| Compound | Theory | Work of separation [J/m²] | Shortest distance across [Å] | Interface dipole [eV] |
|---|---|---|---|---|
| tetragonal AlInAs2(100) [zincblende (110)]/cuprite Cu2O(110) | r²SCAN+rVV10 | 1.66 | 1.75 | 0.652 |
| Fm-3m CaF2(110) on Pnma NaMgF3(010), fit 2 | r²SCAN+rVV10 | 0.880 | 1.99 | -1.11 |